Calculated properties

At the HSE06 (relaxed in HSE06) + transition-state theory with r2SCAN prefactors level, hydrogen interstitial in low-density a-InGaZnO4 with a density of 5.53 g cm⁻³ (mean over samples) (remark: a learned potential made the glass; the activation energy is too high, to judge by measurements) shows a log10 of the defect's diffusivity in cm²/s (charge +1, at 100 °C) of -19.1, a log10 of the defect's diffusivity in cm²/s (charge +1, at 200 °C) of -15.4, a log10 of the defect's diffusivity in cm²/s (charge +1, at 300 °C) of -13.0 and a log10 of the defect's diffusivity in cm²/s (charge +1, at 400 °C) of -11.3.